Calculated properties

r²SCAN run on CaAs2 (Pna21) finished: density ρ = 3.47 g/cm3, energy relative to competing phases = 148 meV atom⁻¹, energy of cohesion = 3.34 eV/atom
diffusion Monte Carlo on cohesion (with LDA's fixed nodes) run on SrAlSiN3 (Cc) finished: DMC cohesive energy = 5.52 eV/atom
HSE06 run on lithium tantalum oxide (Li₇TaO₆) (R3, rhombohedral) finished: theoretical band gap = 6.13 eV
AFQMC on cohesion (with the RPA's size correction) run on Sr₂O(CN₂) (R3̄m, rhombohedral) finished: auxiliary-field QMC cohesive energy E_coh = 5.468 eV/atom, relative correlation contribution to the cohesive energy = 37 %
optB86b-vdW run on tsumoite (bismuth monotelluride) finished: theoretical band gap = 0.00 eV
r2SCAN+DMFT at 600 K with a fixed double counting, paramagnetic run on iron gallium silicide (Fe₂GaSi) (Fm3̄m, cubic), double counting: fixed, bands: r2scan, kelvin: 600 finished: theoretical paramagnetic-phase band gap from dynamical mean-field theory = 0.0 eV, DMFT mass renormalization = 1.40
r2SCAN+U run on RbFeIO₆ (P312, trigonal) finished: density ρ = 4.18 g/cm3, energy relative to competing phases = 52 meV atom⁻¹
r²SCAN run on NdCo2Ga5 (Immm), (110) surface, no spin finished: surface energy = 1.36 J m-2
r²SCAN run on tungsten manganese boride (W₃Mn₃B₄) (Amm2, orthorhombic) finished: volume per atom = 10.3 A^3/atom
r2SCAN+rVV10 run on h-boron nitride finished: ΔE_f = -1.41 eV/atom [lab value: formation enthalpy -254.4 kJ/mol (hexagonal, 298 K)]
the relaxation of a second structure type (r2SCAN) run on YPtBi (F-43m) finished: DFT bandgap change ΔE_g on going to the ZrBeSi-type phase = 0.00 eV, change in volume ΔV/V_0 upon adopting the ZrBeSi prototype structure = -3.5 %
HSE06 run on Ba3Hf2O7 (I4/mmm) finished: ΔE_f = -3.33 eV/atom